Computed values

According to r2SCAN ΔSCF on r2SCAN+rVV10 geometries, an O atom (bonded to H and C) of intact adsorbed acetic acid on bare Ge(100), with buckled dimers (p(2×2)) (coverage 0.78 per nm²) (remark: not checked against measurements) has an initial-state part of the O 1s shift (relative to O bonded to H and C in gaseous AcOH) of 1.47 eV. At the r2SCAN on r2SCAN+rVV10 geometries level, a Br atom (bonded to Ti; accepting an H bond from O; one of 4 alike) of intact adsorbed TiBr4 on hydroxylated α-Al2O3(0001), with 15.3 bridging OH per nm² (coverage 0.73 per nm²) shows a Bader charge of Br (ground state) of -0.53 e, a Bader charge of Br (with the core hole, counting its charge) of 0.08 e, an adsorbate's gain of Bader electrons with the core hole (which overstates the charge transfer) of 0.20 and a range of the initial-state Br 3d5/2 shifts over the like atoms (highest less lowest) of 0.15 eV. At the r2SCAN with semicore states level, an O atom (bonded to 1 In, 1 Ga and 1 Zn at 1.87 to 2.12 Å) in amorphous InGaZnO₄ quenched at 3 K/ps (defect-free, quenched sample 3) (remark: such values missed their lab check; a learned potential made the glass) shows a quadrupole coupling C_Q of ¹⁷O of 3.37 MHz. At the r2SCAN+rVV10 level, the etch step (*Si)2SiCl2 + H(g) → (*Si)SiHCl2 + *Si• (H• breaking the Si-Si back bond; once the site has reacted with 1 Cl2) on Si(111) with one Cl on each top Si atom (1.15 nm² cell) (remark: an adsorbed atom starts beneath the surface; includes the strain of a crowded layer; other bonds change too) shows a zero-point correction to the reaction energy (from the separated reactants to the product) of 0.21 eV. According to ωB97M-V//ωB97X-D3(BJ), gaseous TaFCl (name: chlorofluorotantalum) (remark: a ground state's spin is unsure) has a Ta 5d share of the orbital emptied by vertical ionization of 96 % and a root-mean-square radius of the orbital emptied by vertical ionization of 1.3 Å. According to transition-state theory on r2SCAN+rVV10, HfCl4 adsorbed on clean (100) surface of TiN (1.16 nm² cell, gas at 10 Pa) (remark: not checked against measurements) has a log10 of the equilibrium fractional coverage by the intact molecule, ignoring reactions (250 °C) of 0.0. According to RPBE, the interstitially O-doped asymmetric Σ75 52.2° (3 4̄ 0)/(2 1̄1 10) GB of CsCl-type RuAl (site ranked 3 of 127 from the most stable by a learned potential, 0.75 solute atoms per nm²) (remark: not checked against measurements) has a segregation energy from its most stable site in bulk RuAl (negative if bound) of -1.75 eV. At the transition-state theory on HSE06-D3(BJ)//r2SCAN+rVV10 level, the reaction O-AlCl2* + H2O → O-AlCl(OH)* + HCl (co-reactant's ligand exchange; following O-H* + AlCl3 → O-AlCl2* + HCl; the grafted Al is bonded to one O and one OH of the surface) on α-cristobalite SiO₂(101) with 4.9 single Si-OH groups per nm² (1.63 nm² cell) (remark: r2SCAN+rVV10 missed its lab check on barriers; a higher saddle may lie on the way; the products lie above the transition state) shows a log10 of the rate of crossing the barrier in s⁻¹ (from the gas at 1 Torr, per free site, 200 °C) of -0.9, a log10 of the rate of crossing the barrier in s⁻¹ (from the gas at 1 Torr, per free site, 300 °C) of -0.5, a log10 of the rate of crossing the barrier in s⁻¹ (from the gas at 1 Torr, per free site, 400 °C) of -0.2, a log10 of the rate constant of crossing the barrier in s⁻¹ (from the adsorbed state, 100 °C) of -3.2, a log10 of the rate constant of crossing the barrier in s⁻¹ (from the adsorbed state, 200 °C) of 0.1 and a log10 of the rate constant of crossing the barrier in s⁻¹ (from the adsorbed state, 300 °C) of 2.3. At the r2SCAN with HSE06 band edges level, interstitial Ta in InAl7N8 (Cm) (an ordered alloy, with chemical potentials relative to the elements of -3.05 eV for Ta) (remark: a lower state may be missing; an unsure finite-size correction; not checked against measurements) shows a formation energy with Fermi level at valence band top (charge +4) of 1.49 eV, a formation energy with Fermi level at valence band top (charge +3) of 3.24 eV and a formation energy with Fermi level in mid gap of 10.04 eV. According to PBEsol + spin-orbit coupling + Landauer transport, the C11b WSi2(110) / 4 atomic planes of bcc Ta(110) / C11b WSi2(110) junction (listed from the bottom up, matched at 3:7:3 surface cells, strained by up to 1.9%, each crystal's close-packed rows turned from the last one's by 6° then 6°) (remark: the same calculation in r2SCAN missed its lab check on sharp joins of pure metals; an idealized interface; sensitive to the cell, as the crystal has few channels) has a specific resistance of 10.7 fΩ m², a mean electron reflection probability of 58.0 % and a Landauer conductance per area of 0.05437 ×10¹⁵ S/m². According to BEEF-vdW on rescaled rev-vdW-DF2 geometries, an interstitial H atom beneath the W(110) surface (1.8 H atoms/nm², most stable site up to 2.15 Å deep) (remark: the same calculation in rev-vdW-DF2 missed its lab check on pure metals) has an absorption energy (H taken from gaseous ½ H2, negative if exothermic) of 1.17 eV and an energy relative to H on the surface of 1.77 eV. At the HSE06 hybrid DFT level, a Ga vacancy paired with Ga-site Ge in wurtzite GaN (P6₃mc) (charge 0, spin 1, about C1 symmetry, nucleus: Ga with 4 N at 1.92 to 1.95 Å, 1.92 Å from the atom with the most spin, the lower in isotropic coupling's size of 2 such) shows a quadrupole coupling eQVzz/h of ⁶⁹Ga of 11.4 MHz, a field-gradient asymmetry η of 0.72, a net spin on the atom (in its Voronoi cell) of -0.005 electrons, a net s spin on the atom (in its PAW sphere) of -0.006 electrons, a net p spin on the atom (in its PAW sphere) of -0.011 electrons and a net d spin on the atom (in its PAW sphere) of 0.009 electrons. According to ωB97M-V/SMD//B3LYP-D4, the aqueous cleavage of the Si-N bond of Si(NH2)3-N(SiH3)2 (a cluster model of silicon nitride) by H2F3⁻ (3 further explicit waters, etchant at 1 mol/L, associative path) (remark: this method missed its lab check; the change with temperature is unreliable; probably overstates the barrier, as another protonated group would leave first; ωB97M-V's Si-N barriers are far below those from measured etch rates) has a Gibbs energy barrier at 80 °C (largest rise from the reactants or any minimum reached first, even off the path) of 77.3 kJ/mol and a log10 of the Eyring rate per bond in s⁻¹ (80 °C, 1 mol/L of etchant) of 1.4. According to HSE06-D3(BJ)//r2SCAN+rVV10, the reaction N-H* + ZnEt2 → N-ZnEt* + C2H6 (first ligand exchange) on β-Si₃N₄(0001) surface with 6.0 NH₂/nm² and 6.0 NH/nm² (1.50 nm² cell) (remark: not checked against measurements) has an adsorption energy before reaction (negative if bound) of -0.77 eV, a reaction energy (from the separated reactants to the separated products) of -0.99 eV, a reaction energy (from the separated reactants to the separated products, at the best site found) of -1.36 eV, a reaction energy (from the separated reactants to the adsorbed products, before desorption) of -1.25 eV and a desorption energy of the gaseous product of 0.26 eV. According to DFT (PBEsol), 6.25 cat.% Y + 3.12 cat.% Ce co-doped tetragonal ZrO₂ (P42/nmc) with compensating O vacancies on 1.56% of O sites (stress-free, one quasi-random Zr29Y2CeO63 cell) (remark: not checked against measurements) has a mean optical permittivity of 5.58. At the harmonic transition-state theory on RPBE//rev-vdW-DF2 level, the surface reaction Ir(cyclo[CCHCHCHCH])(cod)(ads) → Ir(cod)(ads) + cyclo[CCHCHCHCH](ads) on Ir(111) (cod: 1,5-cyclooctadiene) (remark: the saddle has no imaginary mode on a rigid slab) shows a log10 of the forward rate constant in s⁻¹ (200 °C) of 8.7, a log10 of the forward rate constant in s⁻¹ (300 °C) of 9.6, a log10 of the forward rate constant in s⁻¹ (400 °C) of 10.1 and a log10 of the backward rate constant in s⁻¹ (300 °C, per site at unit coverages) of 11.3. At the r2SCAN meta-GGA level, cobalt interstitial in amorphous SiOCN with 11% hydrogen (charge -1, mean over cells' lowest sites) (remark: this method missed its lab check; the glass is a bond-switching model) shows a distance from Co to its nearest atom of 1.86 Å. At the r2SCAN meta-GGA level, O-site N paired with Zn-site Al in B4 ZnO (charge 0, Cs symmetry, atom: the defect's Al, with 1 N and 3 O as neighbours) shows an on-site force constant (stiffest axis, with all other atoms held) of 27.8 eV/Å², an on-site force constant (middle axis, with all other atoms held) of 22.3 eV/Å² and an on-site force constant (softest axis, with all other atoms held) of 21.6 eV/Å². According to LAK on r2SCAN geometries, an O atom (bonded to 2 In, 1 Ga and 1 Zn at 1.90 to 2.37 Å) in amorphous In-Ga-Zn oxide (In:Ga:Zn = 4:2:3) (defect-free, quenched sample 3) (remark: such values missed their lab check; a learned potential made the glass) has a quadrupole coupling C_Q of ¹⁷O of 1.96 MHz. According to optB88-vdW//rev-vdW-DF2, *CHCHCCH decomposition to *CHCHC + *CH over the Ni/Si-terminated (010) facet of NiSi (lattice constants b < a < c) (remark: not checked against measurements) has a reaction energy (each species adsorbed separately) of -0.03 eV. According to transition-state theory on optB88-vdW//r2SCAN+rVV10, the reaction Hf(OtBu)4 → C16H35HfO4* + H* (by C-H scission; Hf(OtBu)4 = tetrakis(tert-butoxo)hafnium) at a full inhibitor layer of ethanol (bound by EtOH → C2H5O* + ½ H2; 4.7 per nm²) on bare Cu(111) (1.48 nm² cell, gas at 10 Pa) (remark: not checked against measurements; an unconfirmed saddle; assumes that the H is carried off; the inhibitors move aside, over an unknown barrier; with estimated vibrations) has a log10 of the net rate per site in s⁻¹, ignoring competing reactions (150 °C) of -12.0, a log10 of the net rate per site in s⁻¹, ignoring competing reactions (250 °C) of -10.7 and a log10 of the net rate per site in s⁻¹, ignoring competing reactions (350 °C) of -9.9. According to r2SCAN+rVV10, the etch step (*C)3Si(OH) + H2O(g) + H2O(g) → (*C)2Si(OH)2 + *CH + H2O(g) (H2O breaking the Si-C back bond, with a second H2O as the proton's relay) on 4H-SiC(0001), with one OH on each top Si atom (0.98 nm² cell) (remark: on the hexagonally stacked one of this polytype's two terraces) has a zero-point correction to the co-adsorption energy of both molecules before reaction of 0.23 eV and a zero-point correction to the reaction energy (from the separated reactants to the separated products) of 0.12 eV. According to HSE06 hybrid DFT, a regular C-C bond near the SiO₂/4H-SiC interface (polar faces, model 4) (1.1 Å into the 4H-SiC from interface 1, the Si face, (0001), of 4H-SiC against SiO2, at a site bonded to 1 C + 3 Si) (remark: one site in one model; this method missed its lab check) has an isotropic C-13 hyperfine coupling of the atom with the most spin (charge state -1) of 126.0 MHz. At the DFT (PBEsol) level, O lattice diffusion in bcc Mo (remark: the same calculation in r2SCAN missed its lab check; the saddle lies below the minimum in this method, so it's no true barrier) shows an activation energy including any defect formation of -0.07 eV. According to TASK on r2SCAN geometries, InAs (F-43m) with Se on 3.7% of the As sites (6.6×10²⁰ cm⁻³) (periodic array of neutral dopants, at the undoped r2SCAN+rVV10 lattice, no spin-orbit coupling) (remark: not checked against measurements) has a Fermi level above the conduction band edge (undoped host with as many electrons in rigid bands) of 1.285 eV and a density of states at the Fermi level (undoped host with as many electrons in rigid bands) of 3.5e+21 per eV per cm³. According to HSE06 on r2SCAN geometries, an O atom (bonded to 2 Ga and 1 Zn at 1.82 to 1.99 Å) in amorphous mixed oxide of indium, gallium and zinc in the atomic proportions 2:2:1 (defect-free, quenched sample 7) (remark: such values missed their lab check; a learned potential made the glass) has a quadrupole coupling C_Q of ¹⁷O of 5.28 MHz. According to HSE06 hybrid DFT, O interstitial near the amorphous Al₂O₃/amorphous InGa₃Zn₂O₈ interface (2.9 Å into the amorphous Al2O3 from interface 2, bonded to 2 O at charge +2, bonded to 3 Al at charge -2) (remark: one site in one model; this method missed its lab check) has a transition level above valence band of amorphous InGa3Zn2O8 (+1/0) of 1.60 eV, a transition level below conduction band of amorphous InGa3Zn2O8 (+1/0) of 1.26 eV, a transition level above valence band of amorphous Al2O3 (+1/0) of 1.28 eV and a transition level below conduction band of amorphous Al2O3 (+1/0) of 4.16 eV. According to DFT (PBEsol), the edge-character basal-slip ⟨a⟩ dislocation in Ti (P6₃/mmc) (Burgers vector 1/3⟨11-20⟩, line along ⟨1-100⟩, glide plane (0001), dipole array with cores 25 Å apart) (remark: not checked against measurements) has a lowest change in an atom's Voronoi volume from the bulk (at the core) of -5.6 %, a highest change in an atom's Voronoi volume from the bulk (at the core) of 11.1 % and a width holding 25% to 75% of the edge component's slip of 7.3 Å. According to DFT (PBEsol), Si substituting for Co at the coincidence interface of Si-terminated CoSi2(111) with N-terminated wurtzite AlN(000-1) (one antisite atom per 1.10 nm², matched at 9:13 surface cells, rotated by 13.9°, AlN strained by 0.7% and 0.7%) (remark: the same calculation in r2SCAN missed its lab check; an idealized interface, with no sites tried inside the AlN; the conductor would break within itself first; includes a transfer of charge that parted faces wouldn't have) has a Rice-Wang change in the work of separation per antisite atom (negative if embrittling) (antisite atom on the AlN fracture surface) of -3.88 eV. According to PBE0-D3(BJ), the gas-phase reaction TiH → Ti + H (remark: not checked against measurements; a ground state's spin is unsure) has a bond dissociation enthalpy at 298 K of 252.5 kJ/mol and a reaction entropy at 298 K and 1 bar of 83 J/(mol K). At the r2SCAN meta-GGA level, O on As's site in CuAu-I ordered InGaAs2 (P-4m2) (In and Ga in alternate (001) planes (the real alloy is mostly random), charge +1) shows a Bader charge of Ga (one atom 1.9 Å from the defect's centre) of 0.95 e, a Bader charge of In (mean over 2 atoms 2.2 Å from the defect's centre) of 0.92 e, a Bader charge of As (one atom 3.6 Å from the defect's centre) of -0.70 e, a Bader charge of Ga (one atom 3.7 Å from the defect's centre) of 0.64 e, a Bader charge of As (mean over 2 atoms 3.8 Å from the defect's centre) of -0.69 e and a Bader charge of As (mean over 2 atoms 3.9 Å from the defect's centre) of -0.69 e. According to r2SCAN-D4//ωB97X-D3(BJ), the gas-phase ion-pair formation e⁻ + IrO2I2 → IrO2I⁺ + I⁻ + e⁻ (remark: not checked against measurements) has a thermochemical threshold energy at 0 K of 7.28 eV.